Calculated properties

1. MoH2* dissociation to MoH* + H* at the (110) surface of molybdenum: rev-vdW-DF2 (remark: this method missed its lab check) E_a from the adsorbed reactant 0.26 eV
2. decomposition of adsorbed Ru(CH2CHCHCH)(CO)3 to adsorbed Ru(CO)3 and adsorbed CH2CHCHCH on the Ru(0001) surface: r2SCAN+rVV10//rev-vdW-DF2 (remark: the same calculation in rev-vdW-DF2 missed its lab check; the barrier may be far too high, as the path may not begin at the reactant's lowest pose) E_a from the adsorbed reactant 0.67 eV
3. reaction Rh(MeCp)* → Rh(cyclo[C(CH2)CHCHCHCH])* + H* on Rh(211): optB88-vdW//rev-vdW-DF2 (remark: the same calculation in rev-vdW-DF2 missed its lab check) E_a from the adsorbed reactant 0.62 eV